Computed values

Crystal; Space group; Method; E_f [eV/atom]; experiment
La4As3S; Cmmm, #65; r2SCAN+rVV10; -2.02; -
Mg2In2SeS4; P-3m1, #164; vdW-DF3-opt2; -0.96; -
Y3Au7Si4; C2/m, #12; r2SCAN meta-GGA; -0.63; -
ZnWN2; P63mc, #186; r2SCANh; -0.43; -
SrSc2O4; Cmcm, #63; r2SCAN meta-GGA; -3.62; -
ordered Mg0.4Hg0.2Zn0.4S; I-4m2, #119; r2SCAN meta-GGA; -1.08; -
Ac3Mg2Zn9; Immm, #71; r2SCAN+rVV10; -0.28; -
Sc4As3S; Cmmm, #65; r2SCAN+rVV10; -1.77; -
double perovskite Ba2ScTaO6; Fm-3m, #225; r2SCAN meta-GGA; -3.50; -
YCuAs2; P4/nmm, #129; optB86b-vdW; -0.87; -
Mg3SbN; Pm-3m; r2SCAN+rVV10; -0.78; -
LiTaO2; P63/mmc; r2SCAN+rVV10; -2.63; -
In4Sb3P; I-42m; HSE06 hybrid DFT; -0.23; -
TiCd; P4/nmm, #129; DFT (PBEsol); -0.08; -
LaNiAg; Cmcm; r2SCAN meta-GGA; -0.27; -
Sb2Te3; C2/m, #12; r2SCAN+D4; -0.09; Sb2Te3 (rhombohedral, R-3m): formation enthalpy = -56.5 kJ/mol (298 K)
LiGdSn2; Cmcm, #63; r2SCAN meta-GGA; -0.53; -
SrZr(BO3)2; R-3, #148; r2SCAN meta-GGA; -3.17; -
Zr3NiC; Cmcm, #63; r2SCAN meta-GGA; -0.60; -
CsHgTl4; P-6m2, #187; r2SCAN meta-GGA; -0.08; -
La4ON2; R-3m; DFT (PBEsol); -1.68; -
GdAgBi2; P4/nmm; r2SCAN+rVV10; -0.54; -
CoNiCuGe2; Pmma, #51; r2SCAN meta-GGA; -0.12; -
Ba3As2P; P-62m, #189; r2SCAN meta-GGA; -1.28; -